ClPSi (space group No. 160) by r²SCAN+rVV10 → mean atomic volume 23 A^3/atom
Na5Sn2 (space group No. 166) by r2SCAN → net magnetic moment μ 0.0 μB per atom
MgNa2O4Si (space group No. 7) by crystal optics for second-harmonic generation (r²SCAN's bands, shifted to HSE06's gap) → minimum phase-matchable second-harmonic wavelength λSH 674 nm, Δn at 1064 nm 0.010
Br5InKNa3 (space group No. 107) by r²SCAN+rVV10 → mean atomic volume 30 A^3/atom
AgKO3Te (space group No. 161) by r²SCAN+rVV10 → mean atomic volume 17 A^3/atom
AlCCa2Co2 (space group No. 71) by isotropic Eliashberg theory in PBEsol → isotropic Eliashberg Tc 8.9 K
Mo2PoO8 (space group P3m1) by r²SCAN+D4 → formation enthalpy -1.8 eV/atom
CuGaPd2 (space group No. 139) by r2SCAN → mean atomic volume 14 A^3/atom
AlO4W (space group No. 12), gap: HSE06, wavelength: 589, thickness: 500 by an independent-particle absorption spectrum (r²SCAN, shifted to HSE06's gap) → calculated offset of the absorption edge above Eg 0.09 eV, real part of the complex refractive index at 589 nm 2.43, Δn at 589 nm 0.523
Cl6Mg3Tl2 (space group No. 164) by r²SCAN+rVV10 → mean atomic volume 24 A^3/atom
bismuth orthoborate (BiBO3) (space group No. 167) by r²SCAN, averaged at 300 K → average effective mass of holes 0.78 mₑ
strontium hydride fluoride (SrHF) (space group No. 129) by r2SCAN → calculated min. direct gap 3.70 eV